## MnRuPtPd in Pmmm
DFT-LDA results
remark: not the ground state
average DOS within approximately ±0.2 eV of the Fermi level: 1.029 states/eV per atom
mean Fermi speed: 3.520 10⁵ m/s
spin polarisation in the vicinity of the Fermi level: 37.87 %
maximum site-projected spin moment: 2.784 μ_B

## Ca2TiRuO6 in P4/mmm
PET-OMat-S (machine-learned potential) results
remark: without LO-TO splitting
top zone-centre optical mode: 804 cm⁻¹

## HfCrN2 in P3m1, constrained to the HfWN2 lattice
DFT (PBE) results
average DOS within approximately ±0.2 eV of the Fermi level: 0.719 states/eV per atom
mean Fermi speed: 2.575 10⁵ m/s
spin polarisation in the vicinity of the Fermi level: -31.19 %
maximum site-projected spin moment: 2.171 μ_B

## ScGa2Al2N5 in R3m, pressure: 2.5 GPa
DFT (PBEsol) results
conduction-band effective mass: 0.24 m₀